DFT (PBEsol) run on Ca3Cu3Ga6Sn2Si (C2), under 9 GPa finished: electronic DOS in a window of about ±0.4 eV centered on the Fermi energy = 0.211 states/eV per atom
DFT (r2SCAN) run on TlHF2 (R-3m) (remark: without LO-TO splitting) finished: ω_max(Γ) = 1379 1/cm
TM run on Ba3TaS6 (C2/m) finished: electronic DOS in a window of about ±0.2 eV centered on the Fermi energy = 1.173 states/eV per atom
SOGGA run on La2MnRu3As4 (P-4m2) (remark: doubtful: it includes the strain energy of another functional's geometry) finished: enthalpy of formation = -0.66 eV/atom